Computed values

| crystal | symmetry | functional | lattice thermal conductivity along the most conductive direction at 300 K (BTE, r2SCAN) [W/(m K)] |
|---|---|---|---|
| YTa3N6 | #11 | DFT (r2SCAN) | 4.78 |